Compound  System  Theory  Remark  ⁶⁷Zn quadrupolar coupling constant C_Q [MHz]  Asymmetry parameter of the nuclear quadrupole interaction
a-InGaZnO$_{4}$ model prepared by cooling at 270 K/ps  Zn atom (neighbours O at 1.89, 1.92, 2.15 and 2.38 Å; nearest metal Zn at 3.03 Å; 1.73 Å from the defect) at an O vacancy (charge +2; the missing O was bonded to 1 In, 1 Ga and 1 Zn; nearest metals Zn at 1.7 Å, In at 2.1 Å, Ga at 2.9 Å, Zn at 3.2 Å and Zn at 3.5 Å)  HSE06 on r2SCAN geometries  such values missed their lab check; a learned potential made the glass; includes a lasting rearrangement of the glass  -39.2  0.68